We ran r2SCAN meta-GGA on Cu substituting for Zn in SrZn2P2 (space group I4/mmm) (1 in 10) and found that its a-axis lattice constant is 3.941 Å, its unit-cell parameter c is 12.69 Å, its avg. dopant–NN distance (8 neighbors) is 2.588 Å and its volume change per atom is -1.556 %.

We ran r2SCAN meta-GGA on an In substitutional on Ir (site 2 of 2) in Zr2CrIr2CuAl2 (space group P-4m2) (substitution level 1/8) and found that its electronic density of states near the Fermi level (within about 0.4 eV) is 0.374 states/eV per atom, its near-EF spin polarization is 31.51 %, its total spin moment ms of the cell is 9.872 μB and its highest spin moment of any atom is 3.546 μB.

We ran GGA-PBEsol on Co2Pt5Ni3 (space group C2/m) and found that its enthalpy of formation is -0.08 eV/atom.

We ran HSE06 hybrid DFT on the (11-20) surface of SrGaSiH (space group P3m1) (6.2-Å-thick slab) (remark: doubtful: it includes the strain energy of another functional's geometry) and found that its γ_surf is 0.91 J/m2.

We ran GGA-PBEsol on the (110) surface of Pt4Cu (space group I4/m) (4.3-Å-thick slab) and found that its electronic density of states near the Fermi level (within about 0.2 eV) is 1.740 states/eV per atom.

We ran MACE-MPA-0 (machine-learned potential) on neutral interstitial Sn in PbCdSn2Se4 (space group Pm) (relative to the pure elements, supercell of 32 atoms) (remark: doubtful: it includes the strain energy of another functional's geometry) and found that its formation enthalpy is 2.02 eV.

When Co4Pt5Zn (space group P4/mmm) is calculated with GGA-PBEsol, the bulk modulus K is 240 GPa.

When a Zn substitutional on Cu in TiIr2Cu (space group P4/mmm) (substitution level 1/8) is calculated with HSE06 hybrid DFT, the electronic density of states near the Fermi level (within about 0.4 eV) is 0.558 states/eV per atom.

When a neutral Sn-on-Ge antisite (site 1 of 2) in La8Ge5Sn (space group I-4) (28-atom cell) is calculated with HSE03, the electronic density of states near the Fermi level (within about 0.4 eV) is 0.370 states/eV per atom.

When Cu3Sn (space group P6_3/mmc) is calculated with SCAN+rVV10, the electronic density of states near the Fermi level (within about 0.4 eV) is 0.259 states/eV per atom.

When a neutral interstitial F atom in CoPbO6At (space group P312) (27-atom supercell) is calculated with TASK, the total spin moment ms of the cell is 1 μB and the highest spin moment of any atom is 0.338 μB.

When a Bi substitutional on W in W2MoReS8 (space group Imm2) (substitution level 1/4) is calculated with r²SCAN+rVV10, the electronic density of states near the Fermi level (within about 0.4 eV) is 0.368 states/eV per atom.

When Ba3Au (space group Cmcm) is calculated with PET-OMAD-S (machine-learned potential) (remark: doubtful: it relaxed to a cell whose proportions differ from the given one's by over 8%), the V/N is 44.0 Å³/atom.

We ran GGA-PBEsol on an Al substitutional on Si in Rh2AgSi (space group P4/mmm) (substitution level 1/8) and found that its electronic density of states near the Fermi level (within about 0.4 eV) is 0.516 states/eV per atom.

We ran rVV10 on a freestanding sheet of Hf4ZrS5Se5 (space group Cm) (1L) and found that its cleaving energy is 0.38 J/m2.

We ran r2SCAN meta-GGA on Mg3PdAl3Ge2 (space group P-62m) and found that its V/N is 17.5 Å³/atom.

We ran HSE06 hybrid DFT on Nb5V2CN6 (space group P3m1) and found that its electronic density of states near the Fermi level (within about 0.4 eV) is 0.201 states/eV per atom.

When the (100) surface of Ag3Cu (space group P4/nmm) (8.5-Å-thick slab) is calculated with HSE06 hybrid DFT, the work function is 4.13 eV.

We ran r²SCAN+rVV10 on SrFeRuO6 (space group P312) and found that its highest spin moment of any atom is 2.599 μB.

We ran PET-MAD-S 1.6 (machine-learned potential) on Al5PSb4 (space group Imm2) and found that its V/N is 27.5 Å³/atom.

When the (11-20) surface of MgAu2ZnAl (space group P3m1) (6.7 Å film) is calculated with r2SCAN meta-GGA (remark: doubtful), the work function is 4.33 eV.

We ran MS-PBEl on Ti5Ga11 (space group P4mm) (remark: doubtful: it includes the strain energy of another functional's geometry) and found that its enthalpy of formation is -0.46 eV/atom.

We ran PET-OMAD-S (machine-learned potential) on Hg substituting for Cd in Sr2CdO3 (space group Imm2) (1 in 5) and found that its ΔE_sub is 1.08 eV.

We ran DFT-LDA on Hf2Zn2Ga (space group P4/mbm) (remark: doubtful: it includes the strain energy of another functional's geometry) and found that its enthalpy of formation is -0.28 eV/atom.